First-principles data

When the reaction SiCl2(g) + Cl* → SiCl3* (insertion in a surface bond) at a surface Si atom on Cl-covered Si0.5Ge0.5(001)-2×1, strained to the lattice of Si (−2.0%) (2.36 nm² cell) is calculated with transition-state theory on RPBE//r2SCAN+rVV10 (remark: not checked against measurements; one random arrangement of the alloy), the log10(rate/s⁻¹) per free site from the gas at 1 Torr, 400 °C is -6.8, the log10(rate/s⁻¹) per free site from the gas at 1 Torr, 600 °C is -4.9, the log10(rate/s⁻¹) per free site from the gas at 1 Torr, 800 °C is -3.7 and the log10(rate/s⁻¹) per free site from the gas at 1 Torr, 1000 °C is -2.8. When the reaction O-H* + SiHCl3 → O-SiHCl2* + HCl (first ligand exchange) on amorphous SiO2 with 4.1 OH per nm² (1.45 nm² cell) is calculated with transition-state theory on HSE06-D3(BJ)//r2SCAN+rVV10 (remark: r2SCAN+rVV10 missed its lab check on barriers; one patch of a glass that a learned potential made), the log10(rate/s⁻¹) per free site from the gas at 1 Torr, 100 °C is -4.2, the log10(rate/s⁻¹) per free site from the gas at 1 Torr, 200 °C is -3.2, the log10(rate/s⁻¹) per free site from the gas at 1 Torr, 300 °C is -2.6, the log10(rate/s⁻¹) per free site from the gas at 1 Torr, 400 °C is -2.2, the common logarithm of the rate constant in s⁻¹ for the adsorbed reactant to cross the barrier at 100 °C is -2.6 and the common logarithm of the rate constant in s⁻¹ for the adsorbed reactant to cross the barrier at 200 °C is 0.3. We ran transition-state theory on rev-vdW-DF2//r2SCAN+rVV10 on the reaction Si3H8(g) → SiH(SiH3)2* + H* (dissociative adsorption) at neighbouring atoms of two dimers in one row (bare Si and bare Si) on bare Si(001)-2×1 surface (2.36 nm² surface cell) (remark: r2SCAN+rVV10 missed its lab check on barriers; a barrierless path may exist; a state with two lone dangling bonds may have a lower, spin-polarized form) and found that its log10(rate/s⁻¹) per free site from the gas at 1 Torr, 400 °C is 3.0, its log10(rate/s⁻¹) per free site from the gas at 1 Torr, 600 °C is 2.6, its log10(rate/s⁻¹) per free site from the gas at 1 Torr, 800 °C is 2.3, its log10(rate/s⁻¹) per free site from the gas at 1 Torr, 1000 °C is 2.2, its common logarithm of the rate constant in s⁻¹ for the adsorbed reactant to cross the barrier at 400 °C is 10.0 and its common logarithm of the rate constant in s⁻¹ for the adsorbed reactant to cross the barrier at 600 °C is 10.6.